MgZn2Te3 (Imm2), Al substituting for Zn, 1 in 10
functional: WC
remark: doubtful: it includes the strain energy of another functional's geometry
substitution energy E$_{sub}$: 0.90 eV

ordered In$_{0.75}$Ga$_{0.25}$Te$_{0.5}$Se$_{0.5}$ (No. 156), Bi substituting for Te (BiTe) (site 1 of 2), 1 in 8
functional: r²SCAN+D3(BJ)
substitution energy E$_{sub}$: 1.47 eV

ScInAlN$_3$ (scandium indium aluminum nitride) (No. 164), C substituting for N (CN) (next to 6 In), 1 in 24
functional: r2SCAN
substitution energy E$_{sub}$: 3.16 eV

Sr$_2$TiNbO$_6$ (strontium titanium niobium oxide) (No. 87), La substituting for Sr (LaSr), 1 in 6
functional: PBEsol
substitution energy E$_{sub}$: -0.17 eV

CuInS$_2$ (copper indium sulfide) (No. 194), Ni substituting for Cu (NiCu), 1 in 8
functional: r²SCAN+rVV10
remark: doubtful: it includes the strain energy of another functional's geometry
substitution energy E$_{sub}$: 1.07 eV

hcp Au (P63/mmc), In substituting for Au, 1 in 36
functional: PET-MAD-S 1.6 (machine-learned potential)
substitution energy E$_{sub}$: -0.51 eV

cuprite-type Ag$_2$O, N substituting for O (NO), 1 in 8
functional: r2SCAN
substitution energy E$_{sub}$: 3.15 eV

Si$_3$C (No. 160), As substituting for Si (AsSi) (next to 3 C), 1 in 21
functional: PBEsol
substitution energy E$_{sub}$: 1.33 eV

SrB$_6$ (strontium boride) (No. 221), Na substituting for Sr (NaSr), 1 in 8
functional: r2SCAN
remark: doubtful
substitution energy E$_{sub}$: 2.80 eV

Nb-Co-Sn compound NbCoSn (No. 119), Pt substituting for Co (PtCo), under -1.5% of biaxial strain in the (001) plane, 1 in 8
functional: PBEsol
substitution energy E$_{sub}$: 0.28 eV

Ni-Cu compound NiCu$_2$ (No. 225), Pt substituting for Ni (PtNi), 1 in 8
functional: LDA
substitution energy E$_{sub}$: -0.28 eV

ordered Cd$_{0.5}$Hg$_{0.5}$Te (No. 156), In substituting for Hg (InHg), 1 in 9
functional: LDA
remark: doubtful
substitution energy E$_{sub}$: 0.15 eV

AuBr (gold bromide) (No. 138), Zn substituting for Au (ZnAu), under -1.6% of biaxial strain in the (001) plane, 1 in 16
functional: PBE+D3(BJ)
substitution energy E$_{sub}$: -0.01 eV

orthorhombic PtSi (Pnma), Sn substituting for Si, 1 in 16
functional: r2SCAN
substitution energy E$_{sub}$: 0.80 eV

ordered In$_{0.25}$Ga$_{0.25}$Al$_{0.5}$N (No. 111), Si substituting for Al (SiAl), 1 in 8
functional: r2SCAN
substitution energy E$_{sub}$: 2.17 eV

ordered In$_{0.5}$Al$_{1.5}$O$_3$ (No. 146), Zn substituting for In (ZnIn), 1 in 4
functional: PBEsol
substitution energy E$_{sub}$: 1.98 eV

MnPdGe (manganese palladium germanide) (No. 189), Mo substituting for Mn (MoMn), 1 in 9
functional: PBEsol
substitution energy E$_{sub}$: 0.42 eV

GaAs (gallium arsenide), Pb substituting for Ga (PbGa), 1 in 16
functional: PET-MAD-S 1.6+D3(BJ) (machine-learned potential)
substitution energy E$_{sub}$: 1.59 eV

zinc blende ZnS (No. 216), Se substituting for S (SeS), 1 in 16
functional: PBE
remark: doubtful: it includes the strain energy of another functional's geometry
substitution energy E$_{sub}$: 0.29 eV

Mo$_3$Si (molybdenum silicide) (No. 225), In substituting for Si (InSi), 1 in 8
functional: PET-MAD-S 1.6 (machine-learned potential)
substitution energy E$_{sub}$: 1.72 eV

Pb$_3$CdSe$_4$ (lead cadmium selenide) (No. 166), In substituting for Pb (InPb) (site 1 of 2), 1 in 12
functional: PET-OMat-S (machine-learned potential)
substitution energy E$_{sub}$: 0.36 eV

Mg$_6$S$_5$Se (No. 156), Sb substituting for Se (SbSe), 1 in 4
functional: PBEsol
substitution energy E$_{sub}$: 3.36 eV

Li$_2$MgSi (lithium magnesium silicide) (No. 215), Zn substituting for Li (ZnLi) (site 1 of 3), 1 in 16
functional: PET-OMat-S (machine-learned potential)
substitution energy E$_{sub}$: 0.73 eV

ZrWCO (No. 160), Ti substituting for Zr (TiZr), 1 in 7
functional: PET-MAD-S 1.6 (machine-learned potential)
substitution energy E$_{sub}$: -0.22 eV

GeSi$_3$C$_3$Sn (No. 156), Sb substituting for Si (SbSi) (next to 3 C), 1 in 12
functional: PET-OMAD-S (machine-learned potential)
substitution energy E$_{sub}$: 2.04 eV

ordered SnS$_{0.5}$Te$_{0.5}$ (No. 166), P substituting for S (PS), 1 in 7
functional: PBE
remark: doubtful: it includes the strain energy of another functional's geometry
substitution energy E$_{sub}$: 1.09 eV

CdAl$_2$O$_4$ (cadmium aluminum oxide) (No. 141), Tl substituting for Cd (TlCd), 1 in 4
functional: PBE
substitution energy E$_{sub}$: 2.26 eV

Na2WO4 (Fd-3m), Mo substituting for W, 1 in 4
functional: LDA
remark: doubtful: it includes the strain energy of another functional's geometry
substitution energy E$_{sub}$: 0.44 eV

ordered W$_{0.25}$Mo$_{0.75}$S$_{1.5}$Se$_{0.5}$ (No. 156), Sb substituting for Se (SbSe) (next to 3 W), 1 in 6
functional: MACE-MPA-0+D3(BJ) (machine-learned potential)
substitution energy E$_{sub}$: 1.54 eV

Ag3SbSe3 (R3c), Cd substituting for Sb, 1 in 4
functional: PBE
substitution energy E$_{sub}$: 0.08 eV

Ag$_3$AsSe$_4$ (No. 121), Hg substituting for Ag (HgAg) (site 1 of 2), 1 in 12
functional: PET-OMAD-S (machine-learned potential)
substitution energy E$_{sub}$: -0.20 eV

Si, substitutional O impurity (OSi), 1 in 54
functional: AM05
remark: doubtful: it includes the strain energy of another functional's geometry
substitution energy E$_{sub}$: -0.26 eV